Calculated properties

- a-InGaZnO4 at a low density of 5.53 g/cm³, O atom (bonded to 1 In and 2 Ga; 2.76 Å from the defect) (the lower in coupling of 2 such) at an O vacancy holding one H (charge +1; as H on metal; the missing O was bonded to 2 In, 1 Ga and 1 Zn; nearest metals Ga at 1.7 Å, Zn at 2.0 Å, In at 2.6 Å, In at 2.9 Å and Ga at 3.2 Å): HSE06 on r²SCAN geometries (remark: such values missed their lab check; a learned potential made the glass) C_Q(¹⁷O) 5.88 MHz